Calculations on Bi₂In₂S (#166) with LDA yield a density of states within about 0.2 eV of the Fermi level of 0.460 states/eV per atom. With PBEsol, we obtain for In₂GaAlP₃Bi (#8) a bulk modulus of 62 GPa.